DFT results

formula	space group	system	theory	remark	EA [eV]
MgHfN2	I41/amd	(001) surface, N-terminated, with MgHf beneath, from the bulk band edges	HSE06	-	3.0
WMoSe4	Cmm2	(010) surface, terminated by 2 Se, with WMo beneath, from the bulk band edges	HSE06	-	3.8
C7H14Ag2N4S2	P-1	(001) surface, N-terminated, with AgC beneath, from the bulk band edges	HSE06	-	2.8
Ag2B2Se3S	C2	(001) surface, Se-terminated, with B beneath, from the bulk band edges	r²SCAN	-	3.6
Cu2HgSiSe4	Pmn21	(110) surface, HgSe-terminated, with CuSe beneath, from the bulk band edges	HSE06	-	4.3
MnSnGeO6	P42nm	(100) surface, ending in 2 O over O, from the bulk band edges	HSE06	-	6.5
Y11Nb3O24	P1	(12-1) surface, terminated by 5 O, with 4 O beneath, from the bulk band edges	HSE06	-	2.2
Ba3Ga4O9	P-1	(010) surface, Ba-terminated, with O beneath, from the bulk band edges	HSE06	-	0.5
KEuPdO3	C2/m	(201) surface, O-terminated, with Eu beneath, from the bulk band edges	HSE06	-	3.1
MgCdTe2	R3m	(10-14) surface, terminated by half a plane of MgCd, with 2 Te beneath, from the bulk band edges	HSE06	-	4.1
Ba6As2PN	P21/c	(011) surface, terminated by half a plane of Ba, with Ba beneath, from the bulk band edges	r2SCAN+rVV10	-	1.9
ScAl3C3	P63/mmc	(10-12) surface, terminated by half a plane of C, with Al beneath, from the bulk band edges	r²SCAN	-	4.0
Ag2CdGeTe3Se	Cm	(010) surface, CdGeTeSe-terminated, with AgTe beneath, from the bulk band edges	HSE06	-	4.7
Ca4P2O	I4/mmm	(103) surface, terminated by half a plane of Ca, with P beneath, from the bulk band edges	r²SCAN	-	0.5
nickel molybdate	Cmcm	(011) surface, terminated by 3 O, with O beneath, from the bulk band edges	HSE06	-	4.2
Bi6MgNb3O18	P1	(100) surface, O-terminated, with Bi beneath, from the bulk band edges	r²SCAN	-	6.0
Mg5CdO6	C2/m	(131) surface, O-terminated, with Mg5CdO4 beneath, from the bulk band edges	HSE06	-	1.0
NdZnAsO	P4/nmm	(102) surface, ZnO-terminated, with As beneath, from the bulk band edges	HSE06	4f levels left out	2.6
Ag2Ga2Te3Se	C2	(001) surface, ending in Ag over Te, from the bulk band edges	r2SCAN+rVV10	-	4.3
Ba2Cu2CoO2S2	I4/mmm	(101) surface, CoO-terminated, with S beneath, from the bulk band edges	r²SCAN	-	3.5
Ni5O6	C2/m	(10-1) surface, Ni5O6-terminated, with Ni5O6 beneath, from the bulk band edges	r²SCAN	-	5.0
LaSb5O12	R-3m	(01-12) surface, SbO3-terminated, with O beneath, from the bulk band edges	r²SCAN	-	3.2
LaCuMnSe3	P21/m	(001) surface, Se-terminated, with MnSe beneath, from the bulk band edges	HSE06	-	4.2
W2Se3S	P-6m2	(0001) surface, ending in Se over W, Se and S, from the bulk band edges	r2SCAN+rVV10	-	4.5
La7GdO12	I212121	(011) surface, ending in LaO2 over O, 2 La, O, LaO2 and La4O6, from the bulk band edges	HSE06	-	0.1
spinel Cu2GeO4	-	(001) surface, terminated by half a plane of Cu, with 2 O beneath, from the bulk band edges	r²SCAN	-	7.0
NaCdSb	Pnma	(100) surface, Na-terminated, with Cd beneath, from the bulk band edges	HSE06	-	2.6
CuBSeS	Cc	(20-1) surface, CuS-terminated, with B beneath, from the bulk band edges	HSE06	-	3.1
SrHf4(AsO4)6	R-3	(01-12) surface, As-terminated, with O beneath, from the bulk band edges	HSE06	-	2.5
triclinic CaSi2O5	-	(011) surface, Si-terminated, with O beneath, from the bulk band edges	HSE06	-	0.8
beta-RbMnCl3·2H2O	-	(011) surface, Rb-terminated, with Cl beneath, from the bulk band edges	r2SCAN+U	-	1.6
AgZn2AlSe4	I-42m	(110) surface, Se-terminated, with 2 Zn beneath, from the bulk band edges	HSE06	-	4.2